Computed values

Calculations on TaNb5As2P4 [Imm2] (+0.5% biaxial strain in the (001) plane) with SevenNet-l3i5 (machine-learned potential) yield a V/N of 16.8 Å³/atom.